N2H4(ad) → NH2NH(ad) + H(ad) on EtCp/Ru(10-15) (EtCp precoverage 1.8 × 10¹⁴ cm⁻²), in-plane cell area 1.69 nm² / optB88-vdW//rev-vdW-DF2 (remark: not checked against measurements) / reaction energy for separately adsorbed reactants and products -0.80 eV